DFT results

Q: What does r²SCAN+rVV10 give for P-3m1 SiTe2(0001) on F-43m ZnS(111)B, fit 3?
A: The shortest distance across is 2.61 Å and the interface dipole is -0.620 eV.

Q: What does r²SCAN+rVV10 give for fcc Cu (110) on tetragonal PbF₄ (001), fit 2?
A: The shortest distance across is 2.00 Å and the interface dipole is -3.80 eV.

Task: estimate the r²SCAN+rVV10 result for cubic ScPtSb (110) on SiC (100) (F4̄3m), fit 2.
Answer: shortest distance across 2.05 Å

Task: estimate the r²SCAN+rVV10 result for cubic TiN (100) on orthorhombic SrSnO₃ (010).
Answer: shortest distance across 2.13 Å and interface dipole -0.204 eV

Q: What does r²SCAN+rVV10 give for anti-ThCr2Si2-type La₂BiO₂ (101) on tetragonal ZnGeP₂ (110)?
A: The shortest distance across is 1.85 Å and the interface dipole is -3.73 eV.

Q: What does r²SCAN+rVV10 give for cubic HfO₂ (110) on SiO₂ (100) (P4₁2₁2)?
A: The shortest distance across is 1.62 Å.

Task: estimate the r²SCAN+rVV10 result for monoclinic TaAs₂ (201̄) on cubic C (110).
Answer: shortest distance across 2.02 Å

Task: estimate the r²SCAN+rVV10 result for C15 ScNi₂ (100) on orthorhombic ZnSiN₂ (100).
Answer: shortest distance across 1.95 Å and interface dipole -1.22 eV

Task: estimate the r²SCAN+rVV10 result for cubic ScPt (110) on TiO₂ (110) (P4₂/mnm).
Answer: shortest distance across 2.12 Å and interface dipole -1.38 eV

Q: What does r²SCAN+rVV10 give for cubic ScAl₃ (111) on trigonal MgBr₂ (0001)?
A: The shortest distance across is 3.60 Å and the interface dipole is 0.417 eV.

Q: What does r²SCAN+rVV10 give for P63/mmc Nb4AlC3(0001) on P63mc AlN(11-20), fit 3?
A: The shortest distance across is 2.29 Å and the interface dipole is 1.12 eV.

Task: estimate the r²SCAN+rVV10 result for Fm-3m Al(111) on Fm-3m BaF2(111).
Answer: shortest distance across 1.85 Å and interface dipole 1.76 eV

Q: What does r²SCAN+rVV10 give for rhombohedral Ti₂O₃ (112̄0) on orthorhombic La₄O₄Se₃ (010)?
A: The shortest distance across is 1.98 Å and the interface dipole is 2.06 eV.

Q: What does r²SCAN+rVV10 give for hexagonal VP (101̄0) on cubic SrS (100)?
A: The shortest distance across is 3.24 Å and the interface dipole is 0.979 eV.

Task: estimate the r²SCAN+rVV10 result for orthorhombic ZrPtGe (100) on cubic NaCl (100).
Answer: shortest distance across 2.67 Å and interface dipole 2.06 eV

Task: estimate the r²SCAN+rVV10 result for Fm-3m Co2MnAl(111) on P63/mmc Ti2AlC(0001).
Answer: shortest distance across 2.32 Å

Q: What does r²SCAN+rVV10 give for Pm-3n Nb3Pt(100) on P63mc AlN(11-20)?
A: The shortest distance across is 2.01 Å and the interface dipole is -0.103 eV.

Q: What does r²SCAN+rVV10 give for hexagonal Ti (0001) on trigonal BaSb₂O₆ (101̄1)?
A: The shortest distance across is 1.93 Å and the interface dipole is 0.127 eV.

Task: estimate the r²SCAN+rVV10 result for α-MoB (001) on orthorhombic BiF₃ (010).
Answer: shortest distance across 2.12 Å and interface dipole -0.551 eV

Task: estimate the r²SCAN+rVV10 result for bcc Ta (110) on skutterudite IrSb₃ (110).
Answer: shortest distance across 2.66 Å

Q: What does r²SCAN+rVV10 give for R-3m Sb(0001) on P3121 Te(10-10)?
A: The shortest distance across is 3.30 Å and the interface dipole is -0.0752 eV.

Q: What does r²SCAN+rVV10 give for P4/mmm TaRu(110) on P63/mmc WSe2(0001)?
A: The shortest distance across is 2.67 Å and the interface dipole is 0.294 eV.

Q: What does r²SCAN+rVV10 give for P42/mnm IrO2(110) on Fm-3m MgO(100)?
A: The shortest distance across is 2.04 Å and the interface dipole is 1.92 eV.

Q: What does r²SCAN+rVV10 give for Fd-3m Si(111) on P-3m1 Pr2O3(0001), fit 2?
A: The shortest distance across is 1.69 Å.